Computed values

| Compound | Case | Method | Remark | ⁶⁷Zn NQCC (C_Q) [MHz] | Electric field gradient asymmetry parameter |
|---|---|---|---|---|---|
| amorphous In-Zn mixed oxide with a molar In-to-Zn ratio of 5:1 | Zn atom (bonded to 4 O at 1.92 to 2.19 Å), pristine structure from quench run 4 | DFT-r2SCAN | such values missed their lab check; a learned potential made the glass | 40.0 | 0.58 |